GGA-PBEsol gives rhombohedral Ga₅PAs₃Sb (space group R3m) (+2.25% uniaxial strain parallel to [112̄0]) an atomic volume of 23.5 A^3/atom.